DFT results

r²SCAN-L predicts that the neutral point defect Va_Ra in NbVRa2O6 in Fm-3m (30-atom supercell, referenced to the pure elements) (remark: not the ground state; doubtful: it includes the strain energy of another functional's geometry) has an E_f of 4.57 eV. DFT-LDA predicts that the neutral point defect Al_Mo (next to 4 Al, 2 Cu and 8 Mo) in Al2CuMo5 in P-4m2 (32-atom supercell, referenced to the pure elements) (remark: doubtful: it includes the strain energy of another functional's geometry) has an E_f of -0.66 eV. DFT (r2SCAN) gives the neutral point defect Sn_Ta (site 1 of 2) in SnTa3 in P4/mmm (32-site supercell, μ_Sn at the Sn-rich limit) an E_f of 1.17 eV. DFT (r2SCAN) predicts that the neutral point defect Va_Zn in ZnPdYGe2 in I-4m2 (25-atom supercell, referenced to the pure elements) has an E_f of 0.27 eV. DFT (PBEsol) predicts that the neutral point defect Zn_Ir (next to 12 Ir) in ZnIr7 in Fm-3m (32-site supercell, μ_Ir at the Ir-rich limit) (remark: doubtful) has an E_f of 0.70 eV. optB88-vdW gives the neutral point defect Va_Hf in ZrHfSbAs in P-6m2 (32-atom supercell, referenced to the pure elements) (remark: doubtful: it includes the strain energy of another functional's geometry) an E_f of 1.90 eV. PET-OMat-S (machine-learned potential) gives the neutral point defect Ge_i in GeSi2 in P6_3/mmc (36-site supercell, μ_Si at the Si-rich limit) an E_f of 2.87 eV. DFT (r2SCAN) gives a neutral C vacancy (next to 6 Sc) in Sc3BC3 in P4/mmm (28-atom cell, from the pure elements) an E_f of 0.97 eV. r²SCAN+D3(BJ) gives the neutral point defect Va_F in AlIrF6 in R-3 (32-atom supercell, referenced to the pure elements) an E_f of 5.01 eV. PET-OMat-S+D3(BJ) (machine-learned potential) gives the neutral point defect Va_Au in AuLa2LiO2Se2 in P-4m2 (32-atom supercell, referenced to the pure elements) an E_f of 0.07 eV. hybrid DFT (HSE06) predicts that the neutral point defect N_i in Bi5GaBa2 in I4mm (32-atom supercell, referenced to the pure elements) (remark: doubtful: it includes the strain energy of another functional's geometry) has an E_f of 1.46 eV. DFT (PBEsol) predicts that the neutral point defect Va_Sc (site 1 of 4) in Al2HfSc9 in P4/mmm (24-atom supercell, referenced to the pure elements) has an E_f of 2.49 eV. r²SCAN+SOC predicts that the neutral point defect Ge_Ta in AlTa6Ge in Pm-3 (32-atom supercell, referenced to the pure elements) (remark: doubtful: it includes the strain energy of another functional's geometry) has an E_f of -0.10 eV. DFT (r2SCAN) gives the neutral point defect F_i in FeTl2LiF6 in Fm-3m (30-atom supercell, referenced to the pure elements) (remark: doubtful: the cell isn't fully relaxed) an E_f of 0.19 eV. hybrid DFT (HSE06) predicts that the neutral point defect Ge_Pt (site 3 of 3) in NiPt4Ca2Ge3 in P-4m2 (30-atom supercell, referenced to the pure elements) (remark: doubtful: it includes the strain energy of another functional's geometry) has an E_f of 1.02 eV. BLYP+D3 predicts that the neutral point defect Va_F in AlBaLiF6 in P312 (27-atom supercell, referenced to the pure elements) has an E_f of 6.96 eV. MS1 predicts that the neutral point defect Va_Pt (site 3 of 5) in Pt12CrTi3 in P4/mmm (32-atom supercell, referenced to the pure elements) (remark: doubtful: it includes the strain energy of another functional's geometry) has an E_f of 2.48 eV. WC predicts that the neutral point defect Va_N (next to 2 Ge and 2 Sn) in Sn2Ge3SiN8 in Imm2 (28-atom supercell, referenced to the pure elements) (remark: doubtful: it includes the strain energy of another functional's geometry) has an E_f of 1.53 eV. DFT-LDA gives a neutral Si vacancy (site 3 of 3) in a sheet of SiAs (36-atom cell, As-rich) (remark: doubtful: it includes the strain energy of another functional's geometry) an E_f of 2.10 eV. DFT (r2SCAN) predicts that the neutral point defect Mn_i in MnTiSc2Si2 in P-4m2 (24-atom supercell, referenced to the pure elements) (remark: doubtful) has an E_f of 2.07 eV. DFT-LDA predicts that a neutral S vacancy (next to 1 Ga and 3 In) in In5GaS8 in I-4 (28-atom cell, from the pure elements) (remark: doubtful: it includes the strain energy of another functional's geometry) has an E_f of 2.11 eV. DFT (PBEsol) predicts that a neutral Rb vacancy in Rb2IrF6 in Fm-3m (36-atom cell, from the pure elements) has an E_f of 4.33 eV. DFT (PBEsol) gives a neutral Te vacancy (site 1 of 6) in a sheet of BiIn2SbTe6 (20-atom cell, from the pure elements) an E_f of 1.10 eV. r²SCAN+SOC predicts that the neutral point defect Va_Pd (next to 4 La and 8 Pd) in InPd6La in P4/mmm (32-atom supercell, referenced to the pure elements) has an E_f of 1.11 eV.